With hybrid DFT (HSE06), we obtain for the Be-Zn pair (Be$_\text{Ga}$–Zn$_\text{Ga}$) in wurtzite GaN (P6$_{3}$mc) (charge -1, spin 1/2, about C1 symmetry, nucleus: Ga with 4 N at 1.95 to 1.97 Å, 4.59 Å from the atom with the most spin) (remark: the isotropic part lacks core polarization) a smallest-magnitude principal value of the ⁶⁹Ga hyperfine tensor of -0.01 MHz, a middle principal value of A(⁶⁹Ga) by magnitude of 0.10 MHz and a ⁶⁹Ga A-tensor eigenvalue of largest magnitude of 13.4 MHz.